Computed values

Formula, Symmetry, System, Functional, Remark, Result, expt.
"Si dangling bond (backed by one Ge, one O and one Si) with Sb in place of the Si near the interface of HfO2/SiO2 on Si0.75Ge0.25(001) strained to Si", -, "0.6 Å beneath interface 1 in Si₀.₇₅Ge₀.₂₅, upper (001) Si₀.₇₅Ge₀.₂₅–SiO₂ interface", DFT-HSE06, one site in one model; one charge is only metastable; this method missed its lab check, (0/-1) charge transition level above the VBM of Si₀.₇₅Ge₀.₂₅ 1.33 eV; (0/-2) charge transition level above the VBM of Si₀.₇₅Ge₀.₂₅ 1.24 eV; (-1/-2) charge transition level above the VBM of Si₀.₇₅Ge₀.₂₅ 1.15 eV, -
polar orthorhombic (Pca21) Hf0.5Zr0.5O2 with Y on 12.5% of the cation sites and Ta on 12.5% of the cation sites, -, "stress-free, one quasi-random Hf12Zr12Y4Ta4O64 cell, uniform polarization reversal with oxygen crossing the cation planes, through Pbcm", DFT-r2SCAN, not checked against measurements, "polarization reversal barrier 147.3 meV per formula unit; reaction energy of polarization switching, E_final − E_initial, without dopant rearrangement 0.2 meV per formula unit; Ps = ΔP/2 along the c axis 69.2 μC/cm2", -
water-solvated [Ge(C₂H₃O₂)(C₂H₄O₂)(OH)₃] complex, -, "trigonal bipyramidal, singlet, ligand bound by 2 carboxyl O, protonated at carboxyl O; ligand, in any protonation state: acetate", B3LYP-D4/C-PCM with 12 explicit outer waters, -, average distance from germanium to the coordinated carboxyl oxygen 1.995 Å; average Ge–OH bond length 1.784 Å; number of H-bonds donated to outer-shell waters 2; no. of H-bonds accepted from outer H₂O 4, -
dissociative electron capture by gaseous RuOCl to give RuO⁻ and atomic chlorine, -, -, ωB97M-V//ωB97X-D3(BJ), not checked against measurements; a ground state's spin is unsure, thermodynamic threshold energy at 0 K 2.34 eV, -
low-density non-crystalline InGaZnO₄ (mass density 5.53 g/cm³), -, "O atom (bonded to 3 In and 1 Zn at 1.93 to 2.47 Å), melt-quench model no. 6, without defects", LAK on r2SCAN geometries, "such values missed their lab check; a learned potential made the glass; the sign means little, as η is near 1", oxygen-17 quadrupolar coupling C_Q 1.79 MHz, -
α-quartz silicon(IV) oxide, -, "Zr_Si center, charge -1, spin 1/2, about C2 symmetry, nucleus: Zr with 4 O at 2.00 to 2.02 Å, part of the defect and with the most spin", r2SCAN on HSE06 geometries, "a lower, rearranged state exists", integrated spin magnetization in the atom's Voronoi volume 0.608 electrons, -
clean ruthenium (0001) surface, -, "reaction [C4H10O3P]H* + HfCp(NMe2)3 → [C4H10O3P]Hf(C5H5)(NMe2)2* + HNMe2 (HfCp(NMe2)3 = (cyclopentadienyl)tris(dimethylamido)hafnium) at a full inhibitor layer of butylphosphonic acid (bound by BuPO3H2 → PC4H10O3* + ½ H2; 5.7 per nm²), 1.57 nm² surface unit cell", rev-vdW-DF2//r2SCAN+rVV10, "not checked against measurements; from a constrained structure, not a true saddle; its electronic state is in doubt; the reference layer relaxed to a lower form", apparent activation energy relative to the separated reactants 5.97 eV; Ea from the adsorbed state 6.53 eV, -
reaction Cu(CH3)* + H* → Cu* + CH4* on Al-terminated θ-CuAl2(001), -, -, harmonic transition-state theory on optB88-vdW//rev-vdW-DF2, "the same calculation in rev-vdW-DF2 missed its lab check on barriers; the saddle is only one stage's, and another may be higher; a lower minimum lies just before the saddle; DFT didn't follow the whole path", "log10 of the forward rate constant in s⁻¹ at 200 °C, per site at unit coverages 3.6; log10 of the forward rate constant in s⁻¹ at 300 °C, per site at unit coverages 5.2; log10 of the forward rate constant in s⁻¹ at 400 °C, per site at unit coverages 6.3", -
cubic Ni₃Si (trinickel silicide), Pm3̄m, "Cᵢ center, minimum-energy position, 6 Ni around C, diamond as the C source", r2SCAN+rVV10 on rescaled r2SCAN geometries, not checked against measurements, solution energy E_sol excluding zero-point energy 1.59 eV, -
amorphous SiCN:H with a hydrogen content of 21 at.% (simulation cell Si₄₆N₃₂C₂₆H₂₈), -, "reaction Si-N + NH3 → Si-NH2 + H-N of one molecule with one Si-N bond, for cleavage of one typical 1.73 Å bond between the Si under attack (bound to 1 H, 2 N, 1 C) and the departing N (bound to 3 Si, at 123° and 126° to that bond)", r2SCAN+rVV10, not checked against measurements; the glass is a bond-switching model; other bonds change too; this glass's gap and easiest reactions may be those of defects, energy of the molecular precursor state relative to the gas-phase molecule plus the empty glass 1.75 eV, -
a-In–Ga–Zn–O with cation ratio In:Ga:Zn = 1:1:2, -, "Zn atom (bonded to 3 O at 1.88 to 1.93 Å), melt-quench model no. 5, without defects", HSE06 on r2SCAN geometries, such values missed their lab check; a learned potential made the glass, C_Q (e²qQ/h) of ⁶⁷Zn 54.1 MHz, -
surface-bound CH₂OH on aluminum-terminated RuAl(100), -, -, RPBE//rev-vdW-DF2, the same calculation in rev-vdW-DF2 missed its lab check, "reaction energy to form it from the gases CH₄, H₂O and H₂ 1.12 eV", -
SiH2Cl2 adsorbed on Si/Ti-terminated C54-TiSi2(131) (axes a < b < c), -, -, rev-vdW-DF2, "some starts fell apart, so it may be short-lived", "d(Si_ads–Ti_surf), shortest 2.51 Å; d(H_ads–Ti_surf), shortest 1.84 Å; d(Cl_ads–Ti_surf), shortest 2.33 Å; maximum Cl-Si bond length within the adsorbate 2.49 Å; maximum Si-H bond length within the adsorbate 1.74 Å", -
N vacancy with added F near the interface of SiO2 on the polar faces of GaN, -, "1.3 Å deep in GaN, interface 1, Ga-face (0001) GaN/SiO₂", HISS, one site in one model; its depth differs with its charge; the same calculation in HSE06 missed its lab check, (+2/0) charge transition level above the VBM of GaN 2.52 eV, -
an N dangling bond (backed by two Si) near the interface of Si4O5N2 on Si(001), -, "3.7 Å into the amorphous Si4O5N2 from interface 2, total charge 0, reaction: N-H → bare N + H on a nearby anion", HISS, one path at one site in one model; not checked against measurements, "forward activation energy 3.14 eV; back-reaction barrier, Eb,rev 0.43 eV; reaction energy 2.71 eV", -
clean platinum (111) surface, -, "reaction Ru(tmm)(CO)3 → C7H5O3Ru* + H* (by C-H scission; Ru(tmm)(CO)3 = tricarbonyl(trimethylenemethane)ruthenium) at a full inhibitor layer of acetylacetone (enol) (bound by Hacac → C5H7O2* + ½ H2; 2.4 per nm²), 1.67 nm² surface unit cell", rev-vdW-DF2//r2SCAN+rVV10, not checked against measurements, "apparent activation energy relative to the separated reactants 2.29 eV; Ea from the adsorbed state 2.86 eV; change in transition-state energy due to the inhibitor (inhibited − uninhibited, most favorable site on each) 4.62 eV; reaction energy with the products still adsorbed, referenced to the separated reactants 1.43 eV", -
amorphous In-Ga-O with In:Ga = 2:1, -, "O atom (bonded to 2 In and 1 Ga at 1.85 to 2.15 Å) (the lower in coupling of 2 such), melt-quench model no. 2, without defects", HSE06 on r2SCAN geometries, such values missed their lab check; a learned potential made the glass, oxygen-17 quadrupolar coupling C_Q 4.55 MHz, -
Ni in place of one Pd atom in the top plane of the Pd(111) surface, -, -, r2SCAN+rVV10 on rescaled rev-vdW-DF2 geometries, "the same calculation in rev-vdW-DF2 missed its lab check on pure metals; magnetic, but relaxed without spin; reference state: magnetic, but relaxed without spin", segregation energy relative to the equivalent site 4.5 Å below the surface (negative if this site is favored) 0.23 eV, -
bare W(110), -, "(cyclopentadienyl)tris(dimethylamido)hafnium adsorbed on a full inhibitor layer of butylphosphonic acid (bound by BuPO3H2 → PC4H10O3* + ½ H2; 5.4 per nm²), less one molecule per cell,, 1.48 nm² cell", r2SCAN+rVV10, not checked against measurements; the reference layer relaxed to a lower form, "adsorption energy for molecular (undissociated) adsorption, negative if favourable -0.63 eV", -
hydroxylated (1̄11) face of monoclinic-phase HfO₂ with singly coordinated OH at 2.3 nm⁻² and bridging OH at 2.3 nm⁻², -, "band of the antisymmetric Hf-O stretch of OH bonded to two Hf (mixed with the skeletal bend at Hf bonded to seven O; one mode per cell) at the reacting site after the step O-H* + HfI4 → O-HfI3* + HI, 1.3 nm² supercell", r2SCAN+rVV10, "not checked against measurements; the product may have lower forms; less sure, as it couples to atoms that were held", IR intensity per cell with the field normal to the surface 0.1 km/mol, -
clean p(2×2)-reconstructed Si(100) surface with asymmetric dimers, -, "gain peak (mostly the antisymmetric deformation of CH3 bonded to N; the highest in wavenumber of 3 such) in the infrared difference spectrum (after less before, reacting groups only, field normal to the surface, 20 cm-1 line width) of the step Hf(NEtMe)4 → Hf(NEtMe)3* + NEtMe*, 1.2 nm² supercell", r2SCAN+rVV10, the product may have lower forms, harmonic vibrational frequency 1497 1/cm, -
wurtzite ZnO, P63mc, "As on O's site, in its lowest form at each charge", DFT-r2SCAN, not checked against measurements, "(0/−) charge transition level above the VBM 1.17 eV; d(ET − EV)/dp, 0/-1 level -3 meV/GPa; pressure coefficient of the (0/-1) transition level relative to the conduction band, as depth below the CBM 14 meV/GPa", "ZnO (P63mc): defect level above the valence band 180 meV (for As, acceptor, activation energy from temperature dependence of photoluminescence)"
gas-phase dissociative ionization e⁻ + AuMe(PH3) → Au(PH3)⁺ + CH3 + 2 e⁻, -, -, CCSD(T)//ωB97X-D3(BJ), not checked against measurements, thermodynamic threshold energy at 0 K 9.77 eV, -
"(Gd,Ge):ZrO₂, tetragonal P42/nmc, 6.25% Gd plus 3.12% Ge cation-site substitution with compensating vacancies on 1.56% of O sites", -, "fully relaxed, single Zr₂₉Gd₂GeO₆₃ SQS", DFT (LDA), the same calculation in r2SCAN+rVV10 missed its lab check, E − E_Pca2_1 -46.6 meV per formula unit, -
first transition state in the aqueous cleavage of the Zr-O bond of Zr(OH)3-OSi(OH)3 (a cluster model of a silicate of Zr) by HF with H3O⁺, -, "3 further explicit waters, etchant at 1 mol/L, its parts already together, a path on which the metal first binds the new group; at this point: Zr-F forms", ωB97M-V/SMD//B3LYP-D4, -, Zr-O WBO (bond to leaving group) 0.84; IAO charge on the central Zr atom 1.81 e; IAO partial charge of the leaving oxygen atom -0.92 e; bond order (Wiberg) of the nascent Zr–F bond 0.09, -
monoclinic HfZrO₄ (hafnium zirconate), Pc, "Cu_Hf center, polar orthorhombic phase, Hf and Zr in alternate (001) planes, charge +2, spin 3/2, about C1 symmetry, nucleus: Hf with 7 O at 2.04 to 2.21 Å, 3.64 Å from the atom with the most spin", PBEsol on HSE06 geometries, "a lower, rearranged state exists", integrated spin magnetization in the atom's Voronoi volume -0.013 electrons, -
bond cleavage in CH₂* yielding CH* and H* on the Mo/N-terminated (001) facet of β-phase Mo₂N, -, -, harmonic transition-state theory on optB88-vdW//rev-vdW-DF2, the same calculation in rev-vdW-DF2 missed its lab check on barriers, log10 of the forward rate constant in s⁻¹ at 200 °C 12.3; log10 of the forward rate constant in s⁻¹ at 300 °C 12.4; log10 of the forward rate constant in s⁻¹ at 400 °C 12.5; log10 of the backward rate constant in site⁻¹ s⁻¹ at 300 °C and unit coverages 6.8, -
the reaction SiClI2* → SiClI* + I* on Si-terminated MnP-type RhSi(011) (axes b < a < c), -, -, harmonic transition-state theory on RPBE//rev-vdW-DF2, "no saddle, as the path falls straight to the products; a reactant or product has no intact minimum", log10 of the backward rate constant in site⁻¹ s⁻¹ at 300 °C and unit coverages 9.1, -
Li2AgAl, F-43m, r2SCAN structure, r2SCAN + Boltzmann transport with a constant mean free path, this method missed its lab check, ordinary Hall coefficient for ωcτ ≪ 1 at 295 K (RH < 0 for electrons) 0.615 ×10⁻¹⁰ m³/C, -
gaseous GaCl(NMe3), -, name: chloro(trimethylamine)gallium, ωB97M-V without VV10//ωB97X-D3(BJ), -, magnitude of the dipole moment 4.66 D, -
an isolated pair of neutral Li and C atoms, -, "lowest electronic state found, relative to the separate atoms", scalar-relativistic r2SCAN, not checked against measurements, potential energy of interaction with the atoms 1.2 Å apart 2.376 eV; potential energy of interaction with the atoms 1.3 Å apart 0.383 eV; potential energy of interaction with the atoms 1.4 Å apart -0.958 eV; potential energy of interaction with the atoms 1.5 Å apart -1.830 eV, -
Si₂H₆ on Ni/Si-terminated NiSi(111), -, -, r2SCAN+rVV10//rev-vdW-DF2, "the same calculation in rev-vdW-DF2 missed its lab check; some starts fell apart, so it may be short-lived", "adsorption energy (negative values indicate binding) -0.60 eV; formation energy (reference species: SiH₄(g), H₂(g)) -0.48 eV", -